With r²SCAN, we obtain for RuPdAl2 [P4/mmm] a mean atomic volume of 13.7 Å³ per atom.